* largely disordered Lu on an a-HfO$_2$ substrate, with 2 interfacial O atoms per nm²: r2SCAN with HSE06 band edges (remark: a learned potential made the glass; doubtful) φ$_{Bp}$ 4.57 eV
* Mg$_2$Sn(111)/LaSeF(0001) heterojunction: r2SCAN+rVV10 with HSE06 band edges VBO (Mg$_2$Sn relative to LaSeF) 1.67 eV, CBO (Mg$_2$Sn relative to LaSeF) -0.74 eV
* CuSe2 on AlN(0001): r2SCAN interfacial energy per unit area (γ$_{int}$) 1.58 J/m2
* Pm-3m Cu3Au(100) on Fd-3m Si(100): r2SCAN+rVV10 shortest interfacial contact distance 2.33 Å, dipole-induced potential shift at the interface -0.48 eV
* Rh(001)/Y$_2$SiO$_5$(001) interface: r2SCAN+rVV10 with HSE06 band edges φ$_{Bn}$ 3.68 eV
* Sb$_2$S$_3$(100) covered by PtSi(100): r2SCAN+rVV10 shortest interfacial contact distance 2.08 Å, dipole-induced potential shift at the interface 0.05 eV
* orthorhombic SrZrO$_3$(010) covered by Mo$_2$N(001): r2SCAN+rVV10 (remark: this method failed a lab check: work of separation) work of separation 2.56 J/m2
* β-Ga$_2$O$_3$/β-AlGa$_{0.75}$In$_{0.25}$O$_3$ heterojunction on a ($\bar{2}$01) β-Ga$_2$O$_3$ substrate: a dielectric-dependent hybrid + SOC CBO (β-AlGa0.75In0.25O3 relative to β-Ga2O3) 0.657 eV, computed E$_g$(β-Ga$_2$O$_3$) 5.050 eV, computed E$_g$(β-AlGa0.75In0.25O3) 5.746 eV
* a-Ti$_{0.6}$Hf$_{0.4}$O$_{1.45}$N$_{0.36}$/4H-SiC interface: r2SCAN with hybrid band edges (remark: a learned potential made the glass; this method failed a lab check: barrier for electrons) conduction band offset (Ti$_{0.6}$Hf$_{0.4}$O$_{1.45}$N$_{0.36}$ relative to 4H-SiC) -0.622 eV
* HfGe$_2$(010) covered by YPt$_2$(100): r2SCAN+rVV10 work of separation 3.21 J/m2, shortest interfacial contact distance 2.51 Å, CPD 0.61 eV
* CoSi$_2$(111) covered by V$_2$B$_3$(111): r2SCAN+rVV10 work of separation 3.13 J/m2, shortest interfacial contact distance 1.98 Å, CPD -0.44 eV
* LaTe contact to diamond(111): r2SCAN with HSE06 band edges (remark: this method failed its lab check) φ$_{Bn}$ 3.76 eV, φ$_{Bp}$ 1.53 eV
* P3121 IrGe4(10-10) on C2221 Y3TaO7(110): r2SCAN+rVV10 shortest interfacial contact distance 1.90 Å, dipole-induced potential shift at the interface 1.44 eV
* monolayer SnO on NiSi2(111): r2SCAN+rVV10 work of adhesion W$_{adh}$ for rigid separation 0.699 J/m2, equilibrium interlayer distance d$_{eq}$ 2.374 Å, work function Φ of the contact 4.652 eV, vacuum level shift on adding the 2D layer -0.823 eV
* TiN(001)/KCl(001) interface: r2SCAN+rVV10 (remark: this method failed a lab check: a work of adhesion's change between two substrates) work of separation 0.33 J/m2, metal–substrate work of adhesion W$_a$ (not exceeding 2σ_metal) 0.33 J/m2, contact angle (CA) 144 °
* In$_{0.1875}$Al$_{0.5}$Ga$_{0.3125}$P$_{0.3125}$Sb$_{0.6875}$/Cd$_{0.5}$Hg$_{0.5}$S heterojunction on a (110) InP substrate: HSE06 + SOC VBO (In0.1875Al0.5Ga0.3125P0.3125Sb0.6875 relative to Cd0.5Hg0.5S) 1.296 eV, computed E$_g$(In$_{0.1875}$Al$_{0.5}$Ga$_{0.3125}$P$_{0.3125}$Sb$_{0.6875}$) 1.123 eV, computed E$_g$(Cd0.5Hg0.5S) 1.161 eV